Calculated properties

## the 180° domain wall on (10-10) in wurtzite Zn0.917Be0.083O, the zigzag inversion boundary IDB*, one random arrangement of 216 sites
r2SCAN+rVV10 results
mean bond length d$_{av}$ of Zn away from the domain wall: 1.965 Å
mean bond length d$_{av}$ of Be away from the domain wall: 1.687 Å
mean Zn bond length at the domain wall: 1.962 Å
mean Be bond length at the domain wall: 1.680 Å

## the 180° domain wall on (10-10) in wurtzite ZnO, the zigzag inversion boundary IDB*, at +1% biaxial strain across the polar axis
r2SCAN+rVV10 results
mean bond length d$_{av}$ of Zn away from the domain wall: 1.974 Å
mean Zn bond length at the domain wall: 1.973 Å
mean Zn bond length at the transition state for domain-wall motion: 1.990 Å

## (11$\bar{2}$0) 180° domain wall in wurtzite Zn$_{0.833}$Ca$_{0.167}$O, armchair domain wall, single random-alloy snapshot (240 sites)
r2SCAN+rVV10 results
mean bond length d$_{av}$ of Zn away from the domain wall: 1.978 Å
mean bond length d$_{av}$ of Ca away from the domain wall: 2.219 Å
mean Zn bond length at the domain wall: 1.978 Å
mean Ca bond length at the domain wall: 2.255 Å

## anatase-phase TiO$_2$ in which 2 Zn and 4 Ta replace Ti atoms in a cell of 12 formula units, lowest-energy config. found, stress = 0, SG P$\bar{1}$
r2SCAN+rVV10 results
remark: not checked against measurements
mean zinc–ligand distance: 2.053 Å
shortest bond distance involving zinc: 2.001 Å
effective CN of Zn atoms: 5.6
maximum deviation of zinc from its ideal crystallographic position: 0.02 Å
mean tantalum–ligand distance: 1.971 Å
shortest bond distance involving tantalum: 1.917 Å